Computed values

crystal  space group  case  functional  remark  result
SnTe2  #164  -  HSE06 hybrid DFT  doubtful: it includes the strain energy of another functional's geometry  E_f -0.08 eV atom⁻¹
AgGaP2S6  #5  2D sheet, 1 layer  r2SCAN meta-GGA  -  harmonic average of the effective mass of holes over crystal directions 1.070 mₑ
Na2ScAgCl6  #146  -  GGA-PBEsol  -  cell parameter a 6.781 Å; unit-cell parameter c 17.79 Å
InSb3STe5  Cm  sheet, 1 layer  vdW-DF3-opt2  -  computed band gap 0.39 eV
CoPS (100) surface  #29  8.0 Å film  HSE12s  doubtful: it includes the strain energy of another functional's geometry  surface energy per unit area 1.44 J/m²
FrZnI3  Cmc21  -  GGA-PBEsol  doubtful: it relaxed to a cell whose proportions differ from the given one's by over 8%  computed direct gap E_g,dir 2.928 eV
Ti4VGa5  #123  -  SevenNet-0 (machine-learned potential)  -  lowest optical phonon frequency at Γ (imaginary shown as negative) 52.00 cm⁻¹
Ru2CoNi3Al6  #156  neutral antisite aluminum on the nickel sublattice (site 1 of 3), 36-atom cell, from the pure elements  r2SCAN+rVV10  -  defect formation enthalpy ΔH_f 1.15 eV
Y6PdBi2 (10-10) surface  #189  21.7 Å film  HSE12s  doubtful: it includes the strain energy of another functional's geometry  surface energy per unit area 0.80 J/m²
Ca6NbO8  #225  neutral vacant calcium site, 30-atom cell  r2SCAN meta-GGA  -  average outward displacement of the defect's nearest neighbors 0.112 Å; maximum displacement of a host atom from its unrelaxed position 0.150 Å
In3GaAl2As6  #8  neutral vacant aluminum site (site 1 of 2), 36-atom cell, from the pure elements  HSE06 hybrid DFT  doubtful: it includes the strain energy of another functional's geometry  defect formation enthalpy ΔH_f 4.82 eV
Y2Al3Si2 (100) surface  #12  19.8 Å film  HISS  -  computed band gap 0.00 eV
Cu2GeO3 (010) surface  #9  15.9 Å film  vdW-DF2  doubtful: the cells may differ in a second way, such as a distortion that only some of them made, so their differences needn't come from the stated change  computed band gap 0.17 eV
Bi3SeS3  P21/m  (010) surface, 9.6 Å film  rev-vdW-DF2  -  N(E) within ~0.2 eV of E_F 0.173 states/eV per atom
VAl2Fe  #69  -  PBEsol+SOC  -  computed band gap 0.00 eV
LaSeS  Cm  -  HSE06 hybrid DFT  -  cell volume per atom 28.0 Å3/atom